Computed values

The reaction H* + H* → H2(g) (recombinative desorption) at neighbouring atoms of two dimers in one row (Ge-H and Ge-H) on H-covered Ge(001)-2×1, with one B atom as the first atom's partner in its dimer (no H on B, 2.56 nm² cell) was studied in r²SCAN+rVV10 (remark: not checked against measurements), where its reaction energy to the separated products equals 1.51 eV, its reaction energy with products still adsorbed equals 1.44 eV and its E_des (product) equals 0.06 eV.